At the r²SCAN+rVV10 level, MgO<sub>20</sub>V<sub>8</sub> (space group Pm) shows a mean atomic volume of 12.2 Å³ per atom.

According to DFT-r2SCAN, a disordered solid solution of Pt<sub>3</sub>In<sub>0.25</sub>Mn<sub>0.75</sub> (space group Pm-3m) has a mean atomic volume of 15.3 Å³ per atom.

According to r²SCAN+U, a disordered solid solution of CaV<sub>0.875</sub>Ti<sub>0.125</sub>O<sub>3</sub> (space group Pnma) has a mean atomic volume of 10.8 Å³ per atom.

At the DFT-r2SCAN level, a disordered solid solution of Y<sub>0.5</sub>Ca<sub>1.5</sub>Ru<sub>2</sub>O<sub>7</sub> (space group Fd-3m) shows a mean atomic volume of 12.0 Å³ per atom.